First-principles data

Within ωB97X-D3(BJ), gaseous GeMe2 (name: dimethylgermanium) (remark: a structure keeps a stray imaginary mode) is found to have a net Hirshfeld charge on the Ge atom of 0.26 e and a Hirshfeld partial charge on each Me ligand of -0.13 e.

gaseous GeH3(iBu)⁺ (doublet, cation of: isobutylgermane) was studied in ωB97X-D3(BJ), where its net Hirshfeld charge on the Ge atom equals 0.49 e, its Hirshfeld charge on each terminal H atom bonded to the central Ge equals 0.00 e, its Hirshfeld charge on the isobutyl ligand equals 0.50 e, its Ge Hirshfeld spin population equals 0.26, its spin population (Hirshfeld) of each terminal hydrogen attached to the central germanium equals 0.02 and its Hirshfeld spin population on the isobutyl ligand equals 0.68.

Within ωB97X-D3(BJ), gaseous GeH3(iPr)⁺ (doublet, cation of: isopropylgermane) is found to have a net Hirshfeld charge on the Ge atom of 0.50 e, a Hirshfeld charge on each terminal H atom bonded to the central Ge of 0.00 e, a Hirshfeld charge of the iPr ligand of 0.49 e, a Ge Hirshfeld spin population of 0.26, a spin population (Hirshfeld) of each terminal hydrogen attached to the central germanium of 0.02 and a Hirshfeld spin population on the isopropyl ligand of 0.68.

gaseous GeF3(NH2)⁻ (doublet, anion of: aminotrifluorogermane) was studied in ωB97X-D3(BJ), where its net Hirshfeld charge on the Ge atom equals 0.29 e, its lowest F Hirshfeld atomic charge equals -0.36 e, its most positive fluorine Hirshfeld atomic charge equals -0.33 e, its Hirshfeld fragment charge of the amide (NH2) ligand equals -0.23 e, its Ge Hirshfeld spin population equals 0.64 and its lowest integrated spin density on a single F atom (Hirshfeld partitioning) equals 0.04.

gaseous GeF2(NH2)⁻ (singlet, anion of: amidodifluorogermanium) was studied in ωB97X-D3(BJ), where its net Hirshfeld charge on the Ge atom equals 0.04 e, its lowest F Hirshfeld atomic charge equals -0.38 e, its most positive fluorine Hirshfeld atomic charge equals -0.36 e and its Hirshfeld fragment charge of the amide (NH2) ligand equals -0.30 e.

Within ωB97X-D3(BJ), gaseous GeCpCl3⁻ (doublet, anion of: trichloro(cyclopentadienyl)germane) is found to have a net Hirshfeld charge on the Ge atom of 0.27 e, a Hirshfeld fragment charge of Cp of -0.32 e, a lowest Cl Hirshfeld atomic charge of -0.37 e, a most positive chlorine Hirshfeld atomic charge of -0.27 e, a Ge Hirshfeld spin population of 0.43 and a Hirshfeld spin population on the Cp ligand of 0.08.

gaseous Ge(allyl)Cl3⁺ (doublet, cation of: (allyl)trichlorogermane) was studied in ωB97X-D3(BJ), where its net Hirshfeld charge on the Ge atom equals 0.48 e, its Hirshfeld partial charge on the allyl moiety equals 0.58 e, its per-atom Cl Hirshfeld charge equals -0.03 e, its Ge Hirshfeld spin population equals 0.09, its Hirshfeld spin population on the allyl ligand equals 0.83 and its Hirshfeld N_α − N_β for each Cl atom equals 0.02.

gaseous GeMe2(SiH3)⁺ (singlet, cation of: dimethyl(silyl)germanium) was studied in ωB97X-D3(BJ), where its net Hirshfeld charge on the Ge atom equals 0.60 e, its Hirshfeld partial charge on each Me ligand equals 0.08 e and its Hirshfeld charge of the silyl group equals 0.24 e.

gaseous GeH(OH)2 (name: hydridodihydroxogermanium) was studied in ωB97X-D3(BJ), where its net Hirshfeld charge on the Ge atom equals 0.39 e, its q_Hirshfeld(terminal H on central Ge) equals -0.04 e, its q_min (Hirshfeld, one OH ligand) equals -0.18 e, its maximum OH ligand charge (Hirshfeld) equals -0.16 e, its Ge Hirshfeld spin population equals 0.66 and its integrated spin density on the monoatomic H ligand of the central Ge (Hirshfeld partitioning) equals 0.13.

gaseous GeF4(py)⁺ (doublet, in loosely held pieces, cation of: tetrafluoro(pyridine)germanium) was studied in ωB97X-D3(BJ), where its net Hirshfeld charge on the Ge atom equals 0.79 e, its lowest F Hirshfeld atomic charge equals -0.20 e, its most positive fluorine Hirshfeld atomic charge equals -0.17 e, its Ge Hirshfeld spin population equals 0.00, its lowest integrated spin density on a single F atom (Hirshfeld partitioning) equals 0.00 and its maximum Hirshfeld spin population ρ_s(F) equals 0.01.

Within ωB97X-D3(BJ), gaseous GeHBr2⁻ (singlet, anion of: dibromogermyl radical) is found to have a net Hirshfeld charge on the Ge atom of -0.08 e, a net Hirshfeld charge on the H atom of -0.14 e and a per-atom Br Hirshfeld charge of -0.39 e.

Within ωB97X-D3(BJ), gaseous GeCp(OH)⁻ (doublet, rearranged, anion of: (cyclopentadienyl)(hydroxo)germanium) is found to have a net Hirshfeld charge on the Ge atom of -0.14 e and a Ge Hirshfeld spin population of 0.81.

Within ωB97X-D3(BJ), gaseous GeFCl2⁻ (singlet, anion of: dichlorofluorogermyl radical) is found to have a net Hirshfeld charge on the Ge atom of 0.09 e, a net Hirshfeld charge on the F atom of -0.34 e and a per-atom Cl Hirshfeld charge of -0.38 e.

gaseous GeHI2⁺ (singlet, cation of: diiodogermyl radical) was studied in ωB97X-D3(BJ), where its net Hirshfeld charge on the Ge atom equals 0.50 e, its net Hirshfeld charge on the H atom equals 0.04 e and its per-atom I Hirshfeld charge equals 0.23 e.

Within ωB97X-D3(BJ), gaseous GeMe3(NEt2) (name: (diethylamino)trimethylgermane) is found to have a net Hirshfeld charge on the Ge atom of 0.43 e, a Hirshfeld partial charge on each Me ligand of -0.09 e and a net charge on the diethylamido moiety from Hirshfeld population analysis of -0.15 e.

gaseous GeEt4 (name: tetraethylgermane) was studied in ωB97X-D3(BJ), where its net Hirshfeld charge on the Ge atom equals 0.38 e and its q_Hirshfeld per Et ligand equals -0.10 e.